Calculated properties

Task: estimate the DFT-r2SCAN result for monoclinic Zn4S2SeTe (No. 6).
Answer: harmonic average of the effective mass of holes over crystal directions 0.355 m0

Q: What does PET-MAD-S 1.6 (machine-learned potential) give for rhombohedral ordered Si1.5Ge1.5N4 (No. 166)?
A: The elastic constant C44 is 189.4 GPa, the polycrystalline Poisson's ratio ν (Hill average) is 0.193, the empirically predicted hardness H_V is 32.59 GPa, the longitudinal wave speed c_L in a polycrystal is 10.22 km s⁻¹, the S-wave velocity of the polycrystalline material is 6.299 km s⁻¹ and the Debye temperature Θ_D from the average sound velocity is 993.5 K.

Q: What does DFT-HSE06 give for B31 nickel monosilicide (uniaxially strained by +2% along [100], zero transverse strain)?
A: The density of states within about 0.2 eV of the Fermi energy is 0.208 states/eV per atom, the E_strain is 4.446 meV/atom and the σ (uniaxial, tension positive) is 5.703 GPa.

Task: estimate the DFT-r2SCAN result for orthorhombic CaAg2 (No. 74) (+3% (010) biaxial strain).
Answer: longest Ag–X distance (X = first-shell neighbor) 3.495 Å and perpendicular strain ε_⊥ along the (010) normal -2.747 %

Task: estimate the DFT-r2SCAN result for tetragonal BaAg2Br8 (No. 97) (+2% [110] uniaxial strain) (remark: doubtful: it relaxed to a cell whose proportions differ from the given one's by over 8%).
Answer: lowest optical-branch frequency at the BZ center (negative for an imaginary mode) 31.89 cm^-1

Task: estimate the SevenNet-l3i5 (machine-learned potential) result for tetragonal SrIrSn (No. 129).
Answer: enthalpy of formation -0.54 eV/atom

Task: estimate the MACE-MPA-0 (machine-learned potential) result for Ti4Fe (I4/m) (+0.8% biaxial strain in the (001) plane).
Answer: lowest optical-branch frequency at the BZ center (negative for an imaginary mode) 82.33 cm^-1

Task: estimate the DFT-PBEsol result for cubic Ni2ZnSb (No. 225).
Answer: enthalpy of formation -0.14 eV/atom